DFT results

r2SCAN meta-GGA run on tetragonal TiTaN2 in #141, vacancy-mediated migration of Zn, ordered alloy, substitutional on the N site, paired with a N vacancy (remark: not checked against measurements; activation energies built on it missed their lab check) finished: migration energy along [010] = 2.66 eV, upper limit on the migration energy for diffusion in all three dimensions = 2.74 eV, peak energy of the highest impurity–vacancy exchange step, measured from the most strongly bound impurity–vacancy pair = 1.78 eV
RPBE run on diffusion of the pair of substitutional Ag and a vacancy on Si sites along the (211) twin boundary in C11b WSi2 (remark: not checked against measurements) finished: migration energy along [1-20] = 1.92 eV, migration energy along [21-5] = 1.92 eV, migration barrier along the easiest direction, referenced to bulk = 1.20 eV
RPBE on r2SCAN geometries run on hexagonal Zr in #194, vacancy-mediated migration of Pd, Zr-site substitutional–vacancy pair, vacancy also on the Zr site (remark: not checked against measurements) finished: Em in the (001) plane = 0.72 eV, upper limit on the migration energy for diffusion in all three dimensions = 0.74 eV, peak energy of the highest impurity–vacancy exchange step, measured from the most strongly bound impurity–vacancy pair = 0.72 eV, binding energy of the solute–vacancy pair (positive values mean binding) = 0.10 eV
RPBE run on diffusion of the pair of substitutional Zn and a vacancy on Al sites along the Σ3 (111)[1-10] symmetric tilt grain boundary in CsCl-type IrAl (remark: not checked against measurements) finished: migration energy along [1-10] = 1.11 eV, migration energy along [11-2] = 1.11 eV, migration barrier along the easiest direction, referenced to bulk = -1.16 eV, migration barrier in the easiest direction minus the bulk's, plus the segregation energy = 0.55 eV
r2SCAN meta-GGA run on diffusion of the pair of substitutional Sn and a vacancy on Si sites in bulk MnP-type NiSi (remark: not checked against measurements) finished: migration barrier Em = 1.47 eV
PBEsol on r2SCAN geometries run on TiSi in Pnma, Ag migration by the interstitial mechanism, axes b < c < a (remark: not checked against measurements) finished: migration energy along [010] = 1.74 eV, migration barrier in all three dimensions = 2.12 eV, solution energy at the highest saddle point, relative to bulk Ag = 6.73 eV, energy of the true interstitial relative to the lowest-energy configuration, in which it occupies a host site = 0.18 eV, diffusion barrier between interstitial sites, excluding paths that rest on a host atom's site = 1.56 eV
optB86b-vdW on r2SCAN geometries run on trigonal W2C in #162, diffusion of interstitial Os (remark: not checked against measurements) finished: Em in the (001) plane = 0.51 eV, migration barrier in all three dimensions = 1.77 eV, solution energy at the highest saddle point, relative to bulk Os = 6.37 eV
RPBE on r2SCAN geometries run on cubic RuSi in #221, vacancy-mediated migration of Co, Si-site substitutional–vacancy pair, vacancy also on the Si site (remark: not checked against measurements; a structure wasn't relaxed in its final electronic state; activation energies built on it missed their lab check) finished: migration barrier in all three dimensions = 2.84 eV, peak energy of the highest impurity–vacancy exchange step, measured from the most strongly bound impurity–vacancy pair = 2.84 eV
PBEsol on r2SCAN geometries run on hexagonal Hf in #194, vacancy-mediated migration of Zr, Hf-site substitutional–vacancy pair, vacancy also on the Hf site (remark: not checked against measurements) finished: migration barrier in all three dimensions = 0.93 eV, peak energy of the highest impurity–vacancy exchange step, measured from the most strongly bound impurity–vacancy pair = 0.70 eV, binding energy of the solute–vacancy pair (positive values mean binding) = 0.04 eV
optB86b-vdW on r2SCAN geometries run on orthorhombic IrSi in #62, vacancy-mediated migration of Ni, at an Ir lattice site with a paired Ir vacancy, cell axes ordered b < a < c (remark: not checked against measurements; an upper bound; activation energies built on it missed their lab check) finished: migration energy along [010] = 2.72 eV, in-plane (100) migration barrier, upper bound = 2.75 eV, upper limit on the migration energy for diffusion in all three dimensions = 2.85 eV, peak energy of the highest impurity–vacancy exchange step, measured from the most strongly bound impurity–vacancy pair = 2.36 eV
DFT (PBEsol) run on zinc-blende GaSb, diffusion of interstitial Cu, path: the lowest for long-range travel, charge +1 (remark: not checked against measurements) finished: diffusion barrier = 0.17 eV
PBEsol on r2SCAN geometries run on cubic ZrC in #225, diffusion of interstitial Mg (remark: not checked against measurements) finished: migration barrier in all three dimensions = 1.47 eV, solution energy at the highest saddle point, relative to bulk Mg = 8.48 eV
PBEsol on r2SCAN geometries run on cubic OsAl in #221, vacancy-mediated migration of Y, Os-site substitutional–vacancy pair, vacancy also on the Os site (remark: not checked against measurements; an upper bound; activation energies built on it missed their lab check) finished: migration barrier in all three dimensions = 2.86 eV, peak energy of the highest impurity–vacancy exchange step, measured from the most strongly bound impurity–vacancy pair = 1.01 eV
RPBE on r2SCAN geometries run on hexagonal NbSi2 in #180, vacancy-mediated migration of Zn, Si-site substitutional–vacancy pair, vacancy also on the Si site (remark: not checked against measurements; activation energies built on it missed their lab check) finished: migration energy along [001] = 0.77 eV, upper limit on the migration energy for diffusion in all three dimensions = 0.82 eV, peak energy of the highest impurity–vacancy exchange step, measured from the most strongly bound impurity–vacancy pair = 0.72 eV
optB86b-vdW on r2SCAN geometries run on tetragonal Nb4N3 in #139, vacancy-mediated migration of Li, Nb-site substitutional–vacancy pair, vacancy also on the Nb site (remark: not checked against measurements; activation energies built on it missed their lab check) finished: Em in the (001) plane = 3.38 eV, upper limit on the migration energy for diffusion in all three dimensions = 4.23 eV, peak energy of the highest impurity–vacancy exchange step, measured from the most strongly bound impurity–vacancy pair = 1.56 eV
optB86b-vdW on r2SCAN geometries run on Ni3Si in Pm-3m, Ru migration by the interstitial mechanism (remark: not checked against measurements; a lower path may be missing) finished: Em in the (001) plane = 1.03 eV, upper limit on the migration energy for diffusion in all three dimensions = 1.34 eV, solution energy at the highest saddle point, relative to bulk Ru = 5.12 eV, diffusion barrier between interstitial sites, excluding paths that rest on a host atom's site = 1.25 eV
r2SCAN meta-GGA run on zircon (ZrSiO4), diffusion of interstitial Ge, path: the lowest for long-range travel along one line, charge +4 (remark: depends on the cell's size; not checked against measurements) finished: diffusion barrier = 1.18 eV
optB86b-vdW on r2SCAN geometries run on TaN in P-6m2, Fe migration by the vacancy mechanism, on N's site, paired with a vacancy of N (remark: not checked against measurements; a lower path may be missing; activation energies built on it missed their lab check) finished: Em in the (001) plane = 3.93 eV, upper limit on the migration energy for diffusion in all three dimensions = 6.08 eV, peak energy of the highest impurity–vacancy exchange step, measured from the most strongly bound impurity–vacancy pair = 2.49 eV
r2SCAN meta-GGA run on diffusion of the interstitial O along the metastable form of the coincidence interface of Al3Sc(111) with N-terminated wurtzite AlN(000-1), 4:13 coincidence cell, rotation angle 13.9°, AlN strained by 3.2% and 3.2% (remark: this method missed its lab check; an idealized interface; the clean interface may be only metastable) finished: migration energy along [10-1] = 1.34 eV, migration energy along [-12-1] = 1.34 eV, migration barrier along the easiest direction, referenced to bulk = 0.75 eV, migration barrier in the easiest direction minus the bulk's, plus the segregation energy = -1.40 eV
PBEsol on r2SCAN geometries run on Ti3SiC2 in P63/mmc, Ag migration by the vacancy mechanism, on Si's site, paired with a vacancy of Si (remark: not checked against measurements; activation energies built on it missed their lab check) finished: Em in the (001) plane = 0.72 eV, peak energy of the highest impurity–vacancy exchange step, measured from the most strongly bound impurity–vacancy pair = 0.46 eV
r2SCAN meta-GGA run on rhombohedral perovskite LaAlO3, diffusion of interstitial Br, path: the lowest for long-range travel, charge -1 (remark: an unconfirmed saddle; not checked against measurements) finished: diffusion barrier = 1.49 eV
HSE06 hybrid DFT run on Si2N2O in Cmc21, Zr migration by the interstitial mechanism, path: the lowest for long-range travel along one line, charge +2 (remark: not checked against measurements) finished: diffusion barrier = 1.29 eV, migration volume ΔVm = ∂Em/∂P = 3.5 Å³
PBEsol on r2SCAN geometries run on Nb2N in P-31m, Ta migration by the vacancy mechanism, on Nb's site, paired with a vacancy of Nb (remark: not checked against measurements; activation energies built on it missed their lab check) finished: Em in the (001) plane = 3.50 eV, upper limit on the migration energy for diffusion in all three dimensions = 4.15 eV, peak energy of the highest impurity–vacancy exchange step, measured from the most strongly bound impurity–vacancy pair = 3.50 eV
optB86b-vdW on r2SCAN geometries run on tetragonal NbAl3 in #139, vacancy-mediated migration of Ta, Al-site substitutional–vacancy pair, vacancy also on the Al site (remark: not checked against measurements; an upper bound; activation energies built on it missed their lab check) finished: Em in the (001) plane = 1.20 eV, upper limit on the migration energy for diffusion in all three dimensions = 1.71 eV, peak energy of the highest impurity–vacancy exchange step, measured from the most strongly bound impurity–vacancy pair = 1.04 eV
optB86b-vdW on r2SCAN geometries run on orthorhombic ZrSi2 in #63, vacancy-mediated migration of Mg, substitutional on the Si site, bound to V_Si, lattice parameters c < a < b (remark: not checked against measurements; activation energies built on it missed their lab check) finished: migration energy along [001] = 1.02 eV, in-plane (010) migration barrier, upper bound = 1.04 eV, upper limit on the migration energy for diffusion in all three dimensions = 2.06 eV, peak energy of the highest impurity–vacancy exchange step, measured from the most strongly bound impurity–vacancy pair = 0.34 eV
r2SCAN meta-GGA run on diffusion of the pair of substitutional Al and a vacancy on Co sites along the Σ11 (113)[1-10] symmetric tilt grain boundary in fluorite CoSi2 (remark: not checked against measurements; the defect's lowest form includes an antisite, and might come apart; a path might leave an antisite behind; may depend on the cell's width; a lower path may exist) finished: migration energy along [1-10] = 3.61 eV, migration energy along [33-2] = 3.61 eV, migration barrier along the easiest direction, referenced to bulk = 0.92 eV, migration barrier in the easiest direction minus the bulk's, plus the segregation energy = -1.11 eV
PBEsol on r2SCAN geometries run on trigonal Ta2C in #164, diffusion of interstitial Sb (remark: not checked against measurements) finished: Em in the (001) plane = 3.28 eV, upper limit on the migration energy for diffusion in all three dimensions = 4.18 eV, solution energy at the highest saddle point, relative to bulk Sb = 11.28 eV, energy of the true interstitial relative to the lowest-energy configuration, in which it occupies a host site = 1.10 eV, diffusion barrier between interstitial sites, excluding paths that rest on a host atom's site = 2.18 eV
HSE06 hybrid DFT run on cubic Sc2O3 in #206, diffusion of interstitial Pt, path: the lowest for long-range travel, charge +2 (remark: not checked against measurements) finished: diffusion barrier = 1.32 eV
DFT (PBEsol) run on diffusion of the interstitial N along the coincidence interface of Si-terminated NiSi2(111) with Ta-terminated WC-type TaN(0001), 7:12 coincidence cell, rotation angle 10.9°, TaN strained by -1% and -1% (remark: the same calculation in r2SCAN missed its lab check; an idealized interface) finished: migration energy along [-101] = 1.68 eV, migration energy along [1-21] = 1.68 eV, migration barrier along the easiest direction, referenced to bulk = 1.33 eV, migration barrier in the easiest direction minus the bulk's, plus the segregation energy = -0.99 eV
PBEsol on r2SCAN geometries run on RhAl in Pm-3m, Au migration by the vacancy mechanism, on Rh's site, paired with a vacancy of Rh (remark: not checked against measurements; an upper bound; activation energies built on it missed their lab check) finished: migration barrier in all three dimensions = 3.58 eV, peak energy of the highest impurity–vacancy exchange step, measured from the most strongly bound impurity–vacancy pair = 2.50 eV
RPBE run on diffusion of the pair of substitutional C and a vacancy on Si sites along the coincidence interface of C54 TiSi2(001) with Si-terminated 3C-SiC(111), surface unit cell ratio 3:7, rotation angle 10.7°, SiC strain 1.6% and 1%, axis convention a < b < c (remark: the same calculation in r2SCAN missed its lab check; an idealized interface) finished: migration energy along [110] = 2.05 eV, in-plane migration barrier perpendicular to [110] = 2.05 eV, migration barrier along the easiest direction, referenced to bulk = 0.94 eV, migration barrier in the easiest direction minus the bulk's, plus the segregation energy = -2.01 eV
DFT (PBEsol) run on wurtzite ZnO, diffusion of interstitial Br, path: the lowest for long-range travel, charge -1 (remark: not checked against measurements) finished: diffusion barrier = 0.71 eV